* Ni$_3$N(0001)/Sb$_2$Se$_3$(100): r²SCAN+rVV10 (remark: this method failed a lab check: work of separation) work per unit area to separate the interface into two free surfaces 2.10 J m⁻²
* Si$_2$N$_2$O(110)/hexagonal GaN(10$\bar{1}$0): r²SCAN+rVV10 work per unit area to separate the interface into two free surfaces 1.67 J m⁻², shortest film–substrate distance 1.83 Å, interface dipole potential 0.94 eV
* CsGeI$_3$(11$\bar{2}$0)/MoO$_3$(100): r²SCAN+rVV10 work per unit area to separate the interface into two free surfaces 0.11 J m⁻², shortest film–substrate distance 3.05 Å, interface dipole potential -0.91 eV
* P6/mmm YB2(11-20) on P3121 Se(10-10): r²SCAN+rVV10 (remark: this method failed a lab check: work of separation) work per unit area to separate the interface into two free surfaces 2.64 J m⁻²
* PtCoO$_2$(01$\bar{1}$2)/TiCoSb(110): r²SCAN+rVV10 (remark: this method failed a lab check: work of separation) work per unit area to separate the interface into two free surfaces 2.46 J m⁻²
* Cu3Au(111) on Mo2N(101) (anti-anatase structure): r²SCAN+rVV10 reversible work per unit area to separate the interface into two free surfaces 2.78 J m⁻², interfacial work of adhesion (bounded above by 2γ of the metal) 2.78 J m⁻², equilibrium contact angle 45 deg, interface spacing 1.72 Å
* ZnGeAs$_2$(110)/Si$_3$Ge(112) [diamond structure (110)]: r²SCAN+rVV10 reversible work per unit area to separate the interface into two free surfaces 2.43 J m⁻², shortest cross-interface distance d$_{min}$ 2.34 Å, interface dipole energy -0.16 eV
* CuInS$_2$(110)/Si$_3$Ge(112) [diamond structure (110)]: r²SCAN+rVV10 reversible work per unit area to separate the interface into two free surfaces 2.07 J m⁻², shortest cross-interface distance d$_{min}$ 2.23 Å, interface dipole energy -0.18 eV
* Fm-3m ZrO2(110) on F-43m GaAs(110): r²SCAN+rVV10 work per unit area to separate the interface into two free surfaces 0.71 J m⁻², shortest film–substrate distance 1.84 Å, interface dipole potential -0.50 eV
* Ba$_2$ZnO$_3$(001)/AgAlS$_2$(101): r²SCAN+rVV10 work per unit area to separate the interface into two free surfaces 2.13 J m⁻², shortest film–substrate distance 1.73 Å, interface dipole potential -2.68 eV
* AgAlO$_2$(10$\bar{1}$0)/Ga$_2$AsP(100) [zincblende (110)]: r²SCAN+rVV10 work per unit area to separate the interface into two free surfaces 0.70 J m⁻², shortest film–substrate distance 2.01 Å, interface dipole potential -0.76 eV
* Ni(111) on ZnWO4(010) (wolframite structure): r²SCAN+rVV10 (remark: this method failed a lab check: a work of adhesion's change between two substrates) reversible work per unit area to separate the interface into two free surfaces 1.13 J m⁻², interfacial work of adhesion (bounded above by 2γ of the metal) 1.13 J m⁻², equilibrium contact angle 123 deg
* BP(110)/YScO$_3$(100): r²SCAN+rVV10 work per unit area to separate the interface into two free surfaces 1.67 J m⁻², shortest film–substrate distance 1.47 Å, interface dipole potential 2.22 eV
* Pt(100)/TiAlN$_2$(001) [rock salt (100)]: r²SCAN+rVV10 work per unit area to separate the interface into two free surfaces 4.63 J m⁻², shortest film–substrate distance 2.41 Å, contact potential difference Φ(Pt) − Φ(TiAlN$_2$) 3.27 eV
* K-terminated cubic perovskite-type KMgF$_3$(001)–Pt(001) interface: r²SCAN+rVV10 (remark: this method failed a lab check: a work of adhesion's change between two substrates) reversible work per unit area to separate the interface into two free surfaces 0.41 J m⁻², interfacial work of adhesion (bounded above by 2γ of the metal) 0.41 J m⁻², equilibrium contact angle 147 deg
* P63mc InN(10-10) on Pm-3m SrTiO3(100): r²SCAN+rVV10 reversible work per unit area to separate the interface into two free surfaces 1.48 J m⁻², shortest cross-interface distance d$_{min}$ 1.95 Å, interface dipole energy -0.67 eV
* HfTe$_5$(021)/CdTe(110): r²SCAN+rVV10 (remark: this method failed a lab check: work of separation) work per unit area to separate the interface into two free surfaces 0.16 J m⁻²
* I41/a SrAu2O4(100) on Fd-3m ZnGa2O4(111): r²SCAN+rVV10 work per unit area to separate the interface into two free surfaces 2.01 J m⁻², shortest film–substrate distance 1.83 Å, interface dipole potential 1.09 eV
* F-43m BeSe(110) on Ima2 Ca2Ga2O5(010): r²SCAN+rVV10 work per unit area to separate the interface into two free surfaces 1.71 J m⁻², shortest film–substrate distance 1.50 Å, interface dipole potential 1.07 eV
* rutile-type SnO$_2$(101)–TiAl(101) interface: r²SCAN+rVV10 (remark: the interface didn't stay intact; this method failed its lab check) reversible work per unit area to separate the interface into two free surfaces 4.77 J m⁻², interfacial work of adhesion (bounded above by 2γ of the metal) 4.09 J m⁻², equilibrium contact angle 0 deg
* Im-3m Fe(100) on I-42m Cu2CdGeTe4(001): r²SCAN+rVV10 (remark: this method failed a lab check: work of separation) work per unit area to separate the interface into two free surfaces 1.83 J m⁻²
* δ-MoN-type MoN(0001)–Ir(111) interface: r²SCAN+rVV10 (remark: this method failed its lab check) reversible work per unit area to separate the interface into two free surfaces 3.28 J m⁻², interfacial work of adhesion (bounded above by 2γ of the metal) 3.28 J m⁻², equilibrium contact angle 83 deg
* Al$_2$O$_3$(01$\bar{1}$2) (corundum type)–Sn(100) interface: r²SCAN+rVV10 (remark: this method failed a lab check: a work of adhesion's change between two substrates) reversible work per unit area to separate the interface into two free surfaces 0.56 J m⁻², interfacial work of adhesion (bounded above by 2γ of the metal) 0.56 J m⁻², equilibrium contact angle 94 deg; vs experimental value: Sn on Al2O3: work of adhesion = 0.204 J/m² (liquid metal, at metal's melting point)
* ZrSi(010)/Ag$_2$O$_3$(010): r²SCAN+rVV10 (remark: this method failed a lab check: work of separation) work per unit area to separate the interface into two free surfaces 8.13 J m⁻²
* P4/mmm FePt(100) on P6/mmm LaGa2(0001): r²SCAN+rVV10 work per unit area to separate the interface into two free surfaces 4.01 J m⁻², shortest film–substrate distance 2.88 Å, contact potential difference Φ(FePt) − Φ(LaGa$_2$) 1.12 eV
* I4/mmm WSi2(001) on P63/mmc Tb(0001): r²SCAN+rVV10 work per unit area to separate the interface into two free surfaces 4.13 J m⁻², shortest film–substrate distance 2.81 Å, contact potential difference Φ(WSi$_2$) − Φ(Tb) 1.30 eV
* Mg$_3$Sb$_2$(10$\bar{1}$1)/ZnTe(100): r²SCAN+rVV10 work per unit area to separate the interface into two free surfaces 0.62 J m⁻², shortest film–substrate distance 2.64 Å, interface dipole potential -1.04 eV
* YScO$_3$(110)/AlInN$_2$(010) [wurtzite (10-10)]: r²SCAN+rVV10 work per unit area to separate the interface into two free surfaces 1.63 J m⁻², shortest film–substrate distance 2.09 Å, interface dipole potential -0.27 eV
* P6/mmm YCo5(10-10) on I-42m Ag2BaGeS4(110): r²SCAN+rVV10 (remark: this method failed a lab check: work of separation) work per unit area to separate the interface into two free surfaces 1.94 J m⁻²
* MnP-type NiSi(011)–Cu(001) interface: r²SCAN+rVV10 reversible work per unit area to separate the interface into two free surfaces 3.06 J m⁻², interfacial work of adhesion (bounded above by 2γ of the metal) 3.06 J m⁻², equilibrium contact angle 59 deg, interface spacing 1.62 Å
* P4/nmm WO3(001) on R-3m NaN3(01-12): r²SCAN+rVV10 work per unit area to separate the interface into two free surfaces 0.52 J m⁻², shortest film–substrate distance 2.23 Å, interface dipole potential 1.65 eV
* Nb$_3$Al$_2$C(100)/Al(100): r²SCAN+rVV10 work per unit area to separate the interface into two free surfaces 3.21 J m⁻², shortest film–substrate distance 1.96 Å, contact potential difference Φ(Nb$_3$Al$_2$C) − Φ(Al) -0.44 eV